First-principles data

LiScI4 [C2/m], Se_{I} defect (next to 1 Li and 2 Sc), 1 in 24 | r2SCAN+D3(BJ)-ATM | energy of substitution: 1.7 eV